Calculated properties

PBE predicts that BaGa2Si2 [I4/mmm] has a formation energy from the elements of -0.26 eV per atom.
r2SCAN predicts that LiTa2S4 [P-3m1, trigonal] has a r2SCAN logarithmically averaged phonon energy ħω_log of 15.3 meV, an intrinsic London penetration depth calculated with r²SCAN of 94 nm, a r2SCAN superconducting coherence length in the clean limit of 88 nm, a superconducting gap variation over the Fermi surface (r2SCAN) of 36 % and an electron–phonon coupling constant times mean square phonon energy in r2SCAN of 271 meV².
HSE06 gives YbBr2 [Pnnm, orthorhombic] a calculated direct band gap of 3.18 eV.
HSE06 predicts that KAgI2 [I4/mcm] has a calculated band-gap energy of 3.68 eV.